According to r2SCAN, Sc5TiCu4 (#123) has a n(Sc 3d) per atom summed over filled states of 1.9, a band center ε_3d − EF of occupied Sc states of -1.67 eV, a n(Ti 3d) per atom summed over filled states of 2.9, a band center ε_3d − EF of occupied Ti states of -0.76 eV, a n(Cu 3d) per atom summed over filled states of 9.7 and a band center ε_3d − EF of occupied Cu states of -3.35 eV.

According to r2SCAN, Y4CoGa12 (#229) has a n(Ga 4p) per atom summed over filled states of 2.0 and a band center ε_4p − EF of occupied Ga states of -3.27 eV.

According to r2SCAN, Tl2UO2(PO4)2 (#2) has a n(U 5f) per atom summed over filled states of 2.6, a band center ε_5f − E_VBM of occupied U states of -1.82 eV, a n(P 3p) per atom summed over filled states of 1.1, a band center ε_3p − E_VBM of occupied P states of -5.05 eV, a n(O 2p) per atom summed over filled states of 4.8 and a band center ε_2p − E_VBM of occupied O states of -2.75 eV.

According to r2SCAN+rVV10, La6PtSe2S3 (#12) has a n(La 5d) per atom summed over filled states of 2.1, a n(La 4f) per atom summed over filled states of 0.2, a band center ε_4f − EF of occupied La states of -2.71 eV, a n(Pt 5d) per atom summed over filled states of 8.9, a band center ε_5d − EF of occupied Pt states of -3.61 eV and a n(Se 4p) per atom summed over filled states of 4.4.